Computed values

Formula, Symmetry, System, Theory, Remark, Result
Sr2MgTeO6, "C2/m, #12", "Lu_{Sr}, substituted fraction x = 1/6", r2SCAN+D3(BJ)+SOC, doubtful: it includes the strain energy of another functional's geometry, substitution energy 1.0 eV
NbMo3S2Se6, P-6m2, "As substituting for Se (site 3 of 3), 1 in 18", DFT (r2SCAN), -, density of states within about 0.4 eV of the Fermi level 0.319 states/eV per atom
tantalum diarsenide, "I4/mmm, #139", -, PET-OMat-S (machine-learned potential), -, formation energy -0.2 eV per atom
PdNi2InSb, "P3m1, #156", "(11-20) surface, film thickness 6.3 Å", HSE12s, doubtful: it includes the strain energy of another functional's geometry, surface energy 1.1 J/m²
Ta2NbN3, "Amm2, #38", -, PET-OMat-S (machine-learned potential), -, shear modulus (Hill average) 218.8 GPa; Young's modulus (Hill average) 538.9 GPa; Poisson's ratio (Hill average) 0.232
calcium ferrate(IV), "Pnma, #62", "(100) surface, film thickness 10.5 Å", hybrid DFT (HSE06), -, largest spin moment on one atom 3.534 μB
Ni6Zn2Ge, -, "(10-10) film, about 12 Å thick (on the ordered crystal's own axes)", HISS, -, density of states within about 0.2 eV of the Fermi level 0.440 states/eV per atom
GaAl6BN8, "F-43m, #216", "neutral B_{N} (next to 1 B), supercell of 32 atoms", DFT (r2SCAN), -, net spin moment of the cell 1.999 μB; largest spin moment on one atom 0.617 μB
Ta2Nb2V3C7, R-3m, "Pb substituting for V (site 2 of 2), 16.7% Pb", DFT (PBEsol), -, density of states within about 0.4 eV of the Fermi level 0.416 states/eV per atom
KAg2AlF6, "R-3, #148", -, DFT (r2SCAN), -, calculated widest gap near the Fermi level 2.952 eV; calculated gap between filled and empty levels 2.952 eV
SrIn2Bi, "Pmmn, #59", -, hybrid DFT (HSE06), doubtful: it includes the strain energy of another functional's geometry, formation energy -0.4 eV per atom
KRbCd2F6, "Fm-3m, #225", -, DFT (PBEsol), -, mean electronic relative permittivity 2.399; long-wavelength refractive index (mean over directions) 1.549; birefringence (extraordinary less ordinary index) 0.000
Ca2VO3, "Immm, #71", "neutral Va_{V}, supercell of 36 atoms", r2SCAN+D3(BJ), -, net spin moment of the cell 1 μB; largest spin moment on one atom 2.344 μB
Ti2PdSi2, "P4/mbm, #127", "neutral Pd_{Ti}, supercell of 30 atoms", DFT (r2SCAN), -, mean outward shift of the defect site's first shell of neighbours -0.003 Å; largest shift of a host atom 0.081 Å
TiNbCN, "I41md, #109", "(110) surface, film thickness 6.1 Å", BEEF-vdW, -, work function 3.9 eV
Rb2PdCl4F2, "C2/m, #12", "Ba_{Rb}, substituted fraction x = 1/8", DFT (PBEsol), "doubtful: the moment doesn't fit the electron count, so bands are partly filled on this k-mesh", net spin moment of the cell 0.555 μB; largest spin moment on one atom 0.066 μB